First-principles data

1. potassium holmium bromide K3HoBr6 [P2_1/c, monoclinic]: r2SCAN+rVV10 valence-band separation Ev1 − Ev2 0.00 eV
2. PbAl(OH)2F3 [P-1, triclinic]: r2SCAN+rVV10 shifted to the HSE06 gap principal refractive index at 589 nm (5° from a) 1.71, n(589 nm) at 6° from c 1.72, principal refractive index at 589 nm approximately along b* 1.73
3. vanadium molybdenum boride VMoB [Pnma, orthorhombic]: r2SCAN meta-GGA number of electrons in occupied 3d states per V atom 3.9, EF-referenced center of mass of the occupied V 3d partial DOS -2.28 eV, number of electrons in occupied 4d states per Mo atom 5.2, EF-referenced center of mass of the occupied Mo 4d partial DOS -3.00 eV, number of electrons in occupied 2p states per B atom 2.6, EF-referenced center of mass of the occupied B 2p partial DOS -3.58 eV
4. cesium protactinium oxide CsPaO3 [Pm-3m, cubic]: r2SCAN meta-GGA number of electrons in occupied 5p states per Cs atom 5.9, DOS-weighted average of E − E_VBM over occupied Cs 5p states -6.32 eV, number of electrons in occupied 6d states per Pa atom 1.6, DOS-weighted average of E − E_VBM over occupied Pa 6d states -2.86 eV, number of electrons in occupied 5f states per Pa atom 1.5, DOS-weighted average of E − E_VBM over occupied Pa 5f states -1.61 eV
5. intermetallic Mn8Ru [I4/mmm, tetragonal]: r2SCAN meta-GGA imaginary part of the dielectric constant due to interband transitions at 3 eV 19, imaginary part of the dielectric constant due to interband transitions at 5 eV 8.4
6. intermetallic LuZn2 [Imma, orthorhombic]: r2SCAN meta-GGA unscreened Drude plasma energy 4.79 eV, lowest of the three principal unscreened plasma energies 4.28 eV, lowest plasmon energy 14.19 eV, negative of the ratio of the real to the imaginary part of the permittivity at 633 nm 0.75, percentage of solar radiation absorbed by an opaque slab 35 %, daylight transmission at 10 nm thickness 38 %
7. intermetallic Rh5PdIn6 [Cmmm, orthorhombic]: r2SCAN meta-GGA colour parameter L* 74, a* coordinate in CIELAB color space 1, CIELAB b* (+ yellow, − blue) 8, chroma C* 8
8. YScO2S [P4mm, tetragonal]: r2SCAN shifted to the HSE06 gap long-wavelength limit of the optical refractive index n∞ 2.10, ε∞ 4.42, refractive index at a wavelength of 589 nm 2.16, long-wavelength birefringence 0.003, birefringence at a wavelength of 589 nm 0.008, Abbe number 27
9. intermetallic Ag4In5Ga [C2/m, monoclinic]: r2SCAN meta-GGA unscreened Drude plasma energy 6.58 eV, lowest of the three principal unscreened plasma energies 6.23 eV, lowest plasmon energy 10.32 eV, negative of the ratio of the real to the imaginary part of the permittivity at 633 nm 1.7, percentage of solar radiation absorbed by an opaque slab 16 %, daylight transmission at 10 nm thickness 19 %
10. intermetallic CrPd4Au [C2/m, monoclinic]: r2SCAN meta-GGA number of electrons in occupied 3d states per Cr atom 4.8, EF-referenced center of mass of the occupied Cr 3d partial DOS -1.66 eV, number of electrons in occupied 4d states per Pd atom 9.4, EF-referenced center of mass of the occupied Pd 4d partial DOS -2.51 eV, number of electrons in occupied 5d states per Au atom 9.7, EF-referenced center of mass of the occupied Au 5d partial DOS -4.42 eV
11. francium silver titanium selenide Fr2Ag2TiSe4 [C222, orthorhombic]: r2SCAN+rVV10 electron band mass 0.95 m0
12. Ba3NbAs3O [Pnma, orthorhombic]: r2SCAN+rVV10 elastic constant C44 8.4 GPa, elastic constant C55 15.7 GPa, elastic constant C66 11.5 GPa
13. lanthanum yttrium telluride LaYTe2 [R3m, rhombohedral]: r2SCAN+rVV10 wavelength at the reflectance minimum 460 nm, reflectance at the dip 16 %
14. Cs2PtI2Cl4 [I4/mmm, tetragonal]: r2SCAN+rVV10 hole effective mass mh* in the (001) plane 9.9 m0, hole effective mass along c 0.033 m0
15. Cs2Na2CeS4 [C2/m]: r2SCAN+rVV10 effective hole mass along a direction 4° from the a axis 1.8 m0, effective mass of holes in the b direction 2.1 m0, hole effective mass at 4° from the c* axis 4.6 m0
16. intermetallic NiPt9Al2 [P4/mmm, tetragonal]: r2SCAN meta-GGA total magnetic moment per atom 0.16 μB/atom
17. CoCrN2 [I-42d]: r2SCAN meta-GGA plasma energy 0.72 eV, Fermi velocity vF (rms) 1.70 ×10⁵ m/s, ρ·λ 166 ×10⁻¹⁶ Ω m², ωp,min 0.71 eV, max. plasma freq. 0.73 eV, figure of merit ρλ along the optimal transport axis 166 ×10⁻¹⁶ Ω m²
18. Y2Co2SnSiC [Cm, monoclinic]: r2SCAN meta-GGA Vzz(Sn) 10.8 ×10²¹ V/m², quadrupole asymmetry parameter for tin 0.11, Vzz(Si) 4.34 ×10²¹ V/m², quadrupole asymmetry parameter for silicon 0.19, Vzz(C) -3.01 ×10²¹ V/m², quadrupole asymmetry parameter for carbon 0.41
19. barium cerium technetium nitride BaCeTcN4 [P2_1/m, monoclinic]: r2SCAN meta-GGA average Bader volume per Ba atom 26.7 Å³, average Bader volume per Ce atom 18.6 Å³, average Bader volume per Tc atom 11.5 Å³, average Bader volume per N atom 17.7 Å³
20. potassium silver plutonium oxide K4AgPu3O12 [C2/m, monoclinic]: r2SCAN+U average net Bader charge per K atom 0.87 e, average net Bader charge per Ag atom 0.81 e, average net Bader charge per Pu atom 2.70 e, average net Bader charge per O atom -1.03 e
21. C22H14F2 [P-1, triclinic]: r2SCAN+rVV10 E_hull 194 meV/atom, E_coh 5.46 eV per atom, calculated density 1.44 g/cm³
22. La5Ge5Si2 [C2/m, monoclinic]: r2SCAN meta-GGA number of electrons in occupied 4p states per Ge atom 2.8, EF-referenced center of mass of the occupied Ge 4p partial DOS -2.38 eV, number of electrons in occupied 3p states per Si atom 2.7, EF-referenced center of mass of the occupied Si 3p partial DOS -3.44 eV
23. MoFeNi2 [I4/mmm]: r2SCAN meta-GGA Mo 4d partial density of states at the Fermi level per eV per Mo atom 0.91, Fe 3d partial density of states at the Fermi level per eV per Fe atom 0.66, Ni 3d partial density of states at the Fermi level per eV per Ni atom 0.47
24. KCaSiO3(OH) [P2_1, monoclinic]: r2SCAN meta-GGA closest H–O contact distance 1.02 Å, closest Si–O contact distance 1.62 Å, closest Ca–O contact distance 2.29 Å, closest K–O contact distance 2.57 Å
25. strontium bismuth oxide Sr5Bi3O12 [P-1, triclinic]: r2SCAN meta-GGA elastic constant C24 -11.3 GPa, elastic constant C25 -5.0 GPa, elastic constant C26 4.6 GPa, elastic constant C34 -3.0 GPa, elastic constant C35 10.1 GPa, elastic constant C36 0.2 GPa
26. intermetallic La4Pt3Au [Pmm2, orthorhombic]: r2SCAN meta-GGA 450 nm reflectance 43 %, 550 nm reflectance 37 %, 633 nm reflectance 43 %, 650 nm reflectance 45 %
27. Ca4GeSb [P4/mmm, tetragonal]: r2SCAN meta-GGA unscreened Drude plasma energy 2.49 eV, lowest plasmon energy 0.83 eV, transparency window width above the plasmon energy 0.39 eV, percentage of solar radiation absorbed by an opaque slab 70 %, daylight transmission at 10 nm thickness 53 %, spectral width of the hyperbolic regime 0.00 eV
28. MnPdZnGa [F-43m]: r2SCAN meta-GGA plasma energy 6.64 eV, Fermi velocity vF (rms) 8.41 ×10⁵ m/s, ρ·λ 10.5 ×10⁻¹⁶ Ω m², spin polarization of the current 64 %
29. WMo2Te2Se4 [P3m1, trigonal]: r2SCAN+rVV10 calculated energy band gap 0.52 eV
30. C9H9N3O5 [P21]: r2SCAN+rVV10 calculated smallest valence-to-conduction band separation at the same k-point 2.38 eV
31. PrOsPO [P4/nmm, tetragonal]: r2SCAN meta-GGA DOS at the Fermi level 0.18 per eV per atom
32. TmCrTeO6 [P-31c]: r2SCAN+U effective mass of conduction electrons within the a–b plane 0.79 m0, electron effective mass along c 1.0 m0